r2SCAN predicts that Cl trapped at a vacancy of B in TiB2 (P6/mmm) (remark: not checked against measurements) has a log10 of the vacancies per host atom needed to trap half of the Cl (100 °C) of -87.6, a log10 of the vacancies per host atom needed to trap half of the Cl (400 °C) of -48.8 and a log10 of the vacancies per host atom needed to trap half of the Cl (800 °C) of -30.8.
RPBE on rescaled r2SCAN geometries predicts that Cl trapped at a vacancy of Si in Ni2Si (Pnma) (remark: not checked against measurements; the small cell strains the interstitial, raising its energy) has a log10 of the vacancies per host atom needed to trap half of the Cl (100 °C) of -52.6, a log10 of the vacancies per host atom needed to trap half of the Cl (400 °C) of -29.6 and a log10 of the vacancies per host atom needed to trap half of the Cl (800 °C) of -18.9.